layered hexagonal (held flat) AlN with Mg on 8.33% of the cation sites and Ti on 8.33% of the cation sites, clamped to the wurtzite phase's (0001) plane at -2% biaxial strain, one quasi-random Al40Mg4Ti4N48 cell; r²SCAN+rVV10; V per cation 18.60 Å^3; ratio of the c to the a lattice parameter 1.464; mean in-plane stress (tensile positive) -46.6 GPa
initially clean ZrN(100) after adsorption of 2.4 Cl atoms per nm², reaction Cl(g) → Cl(surface), lateral cell area of 0.84 nm²; RPBE//r²SCAN+rVV10 (remark: not checked against measurements); average reaction energy from zero to this coverage -4.12 eV
cubic Y2O3 (Ia-3), Zr on Y's site next to a vacancy of Y, charge -2, on the Y site with 6 O at 2.28 Å and the Y site with 6 O at 2.25 to 2.33 Å; r2SCAN (remark: such values missed their lab check); initial-state O 1s core-level binding energy shift relative to the pristine crystal for an atom 3.3 Å from the defect center (higher value of 2 inequivalent site types at that distance) -0.28 eV; initial-state ΔBE(O 1s) vs. defect-free crystal (single atom at r = 3.8 Å from defect center) -0.20 eV; initial-state ΔBE(O 1s) vs. defect-free crystal (single atom at r = 4.1 Å from defect center) -1.25 eV; initial-state ΔBE(O 1s) vs. defect-free crystal (single atom at r = 4.2 Å from defect center) -1.25 eV
gas-phase oxygen transfer Ir(acac)(cod) + N2O → IrO(acac)(cod) + N2, acac: acetylacetonate, cod: 1,5-cyclooctadiene; ωB97M-V//ωB97X-D3(BJ) (remark: this method missed its lab check on activation energies; strong spin-orbit coupling is left out; a far lower saddle may exist); ΔH‡(298 K) relative to separated reactants on the triplet surface 147.4 kJ mol⁻¹
hafnon (HfSiO4), pair made of an oxygen vacancy defect and a titanium-on-hafnium substitution, charge +2, atom: Hf with 7 O at 2.06 to 2.35 Å, 2.4 Å from the defect; r²SCAN ΔSCF (remark: such values missed their lab check, which had only other elements; the frozen core may make Hf's shifts 10 to 20% too large); Hf 4f BE shift vs. pristine crystal 0.74 eV; initial-state component of the hafnium 4f XPS chemical shift, referenced to the defect-free host 0.71 eV; core-hole screening component of the hafnium 4f XPS chemical shift vs. the defect-free crystal 0.03 eV
amorphous oxide with a metal composition of In:Ga:Zn = 1:2:1, O atom (bonded to 3 Ga; 3.22 Å from the defect) at interstitial H (charge -1; as H on metal; nearest metals Ga at 1.6 Å, Ga at 2.7 Å, Ga at 2.9 Å, Zn at 3.2 Å and Zn at 3.4 Å); r2SCAN (remark: not checked against measurements; a learned potential made the glass; usually not the lowest form at this charge; without the cell's charged background, about 0.2 eV higher per unit of positive charge; with the core hole its sign may differ); O 1s BE shift (initial state only) vs. mean O BE of the defect-free film -0.07 eV; initial-state O 1s core-level binding energy shift relative to the same atom in the defect-free structure -0.02 eV
gaseous CCl2Br2, name: dibromodichloromethane; G0W0@ωB97X-D3(BJ)//ωB97X-D3(BJ); binding energy of occupied level 7, counted from the highest, with levels of like energy grouped 15.9 eV; binding energy of occupied level 8, counted from the highest, with levels of like energy grouped 16.2 eV
regular Ge-Ge bond with added H near the GeO2/Ge(001) interface (model 2), Ge side of interface 1, d = 0.0 Å; r2SCAN (remark: one site in one model; the passivant doesn't stay bonded at the defect; not checked against measurements); binding energy Eb with respect to a free H atom (EF at the Ge VBM, Eb > 0 if bound) 2.51 eV; H binding energy with respect to the isolated atom, Fermi energy at the centre of the Ge band gap (positive if binding is favourable) 2.38 eV; energy gained on binding a free hydrogen atom when the Fermi level lies at the conduction band minimum of germanium 2.24 eV
Si–O bond-breaking reaction in aqueous H2PO4⁻ etching of strained SiO2, modeled at Si(OH)2-O in the ring cluster Si(OH)2O(SiH2O)2, 3 additional explicit H₂O, etchant at 1 mol L⁻¹, associative reaction path; LC-ωPBE-D3(BJ)/SMD//B3LYP-D4 (remark: this method missed its lab check); Gibbs free energy of the reactant complex relative to the separated reactants at 25 °C 9.2 kJ mol⁻¹; Gibbs free energy change at 25 °C from the separated reactants to transition state 1 (Si-O bond-forming step) 38.2 kJ mol⁻¹; ΔGIM relative to the sum of the isolated reactants (adduct intermediate, T = 25 °C) 28.6 kJ mol⁻¹; ΔG(TS2, Si–O cleavage + H transfer) vs. separated reactants at 25 °C 56.7 kJ mol⁻¹; product-complex free energy at 25 °C, referenced to the free reactants -6.0 kJ mol⁻¹
short-circuited Pt(111)/wurtzite Al0.67Sc0.33N(0001)/Pt(111) capacitor, 8 cation planes, zigzag-chain alloy, strained fcc platinum electrodes, atomically sharp interfaces, single domain, Nb interlayer substituting the first metal plane of the top electrode, polarization pointing toward the top electrode; r²SCAN+rVV10 (remark: not checked against measurements; an electrode reconstructed); out-of-plane polarization ratio P_mid-film/P_bulk 99 %
ZnGaInO4 (P2/m, monoclinic), pair made of a zinc antisite on the gallium site and a nitrogen-on-oxygen substitution, with an ordered cation distribution, O site with local environment 2 Ga + 2 Zn, mean neighbour distance 1.99 Å, net spin moment 2 μB when the charge is 0 and 1 μB when it is -1, in a metastable geometry when it is -1; HSE06 (remark: one charge is never the lowest (negative U); the pair isn't bound at some charges); (-/0) thermodynamic transition level above the valence band edge 1.27 eV; (-/0) thermodynamic transition level below the conduction band edge 1.75 eV
SiH4* on hfac-precovered Rh(111) (1.3 hfac/nm²), 1.57 nm² cell, hfac: hexafluoroacetylacetonate; r²SCAN+rVV10//rev-vdW-DF2 (remark: the same calculation in rev-vdW-DF2 missed its lab check on clean surfaces; an adsorbed state may be short-lived; only a state on top of the layer, and a chemisorbed one may have been missed; it may split as it lands; the slab's lower magnetic state isn't used); adsorbate binding energy (negative = attractive) -0.17 eV